How well do first-principles methods describe PdNiF6 (R-3)?

Lattice constant a
- calculated, r²SCAN: 4.887 Å
- calculated, HSE06: 5.019 Å
- expt.: 4.93 Å (LiSbF6 type)

Net moment
- calculated, mBEEF: 0.25 μB/atom
- calculated, r²SCAN+U: 0.25 μB/atom
- calculated, MN15-L: 0.25 μB/atom
- calculated, PBE: 0.25 μB/atom
- calculated, PBEsol: 0.25 μB/atom
- calculated, r²SCAN+rVV10: 0.25 μB/atom
- calculated, LDA+U: 0.248 μB/atom
- calculated, WC: 0.25 μB/atom
- calculated, HSE06: 0.25 μB/atom
- calculated, r²SCAN: 0.25 μB/atom
- calculated, PBE0: 0.25 μB/atom
- calculated, PBEsol+SOC: 0.249 μB/atom
- calculated, BEEF-vdW: 0.25 μB/atom
- calculated, revTPSS: 0.25 μB/atom
- expt.: 0.177 μB (saturation moment per atom, LiSbF6 type, 4.2 K, magnetization vs 1/H)

Curie-Weiss temperature
- calculated, r²SCAN+U: 14 K
- calculated, r²SCAN+U fit to orders: 14 K
- expt.: 4 K (LiSbF6 type)